Within transition-state theory on r2SCAN+rVV10, one Xe atom in glassy TiSi2O6 (at one cell's bottleneck, in a ring of 3 Ti, 6 Si and 9 O atoms, centred 1.66 Å from the nearest atom of the undisturbed glass, closest contact Xe to Ti 2.81 Å) (remark: not checked against measurements; a learned potential made the glass; uncertain by an order of magnitude or more; a real film may be far more permeable) is found to have a log10 of the permeability in mol/(m s Pa) (that cell's, dilute gas, 25 °C) of -52.8, a log10 of the permeability in mol/(m s Pa) (that cell's, dilute gas, 200 °C) of -38.6, a log10 of the permeability in mol/(m s Pa) (that cell's, dilute gas, 400 °C) of -31.4 and a log10 of the permeability in mol/(m s Pa) (that cell's, dilute gas, 900 °C) of -24.1. One N2 molecule in glassy MgSiO3 (at the limiting aperture of a single model cell, centered 1.95 Å from the closest atom of the undeformed glass, with a nearest contact of 2.28 Å from diffusant N to network O) was studied in transition-state theory on r2SCAN+rVV10 (remark: not checked against measurements; a learned potential made the glass; bonds of the glass change; a lower path may be missing; uncertain by an order of magnitude or more; a real film may be far more permeable), where its log10 of the permeability in mol/(m s Pa) (that cell's, dilute gas, 25 °C) equals -61.6, its log10 of the permeability in mol/(m s Pa) (that cell's, dilute gas, 200 °C) equals -44.6, its log10 of the permeability in mol/(m s Pa) (that cell's, dilute gas, 400 °C) equals -35.9 and its log10 of the permeability in mol/(m s Pa) (that cell's, dilute gas, 900 °C) equals -27.1.